Calculated properties

rMS-RPBEl predicts that a (0 0 1)-oriented surface of rock-salt CrN (6.1 Å film) (remark: not the ground state) has a computed bandgap of 0.00 eV. BEEF-vdW predicts that a (11-20)-oriented surface of Ga2AlBAs4 (R3m, No. 160) (3.9 Å film) has a computed bandgap of 1.69 eV.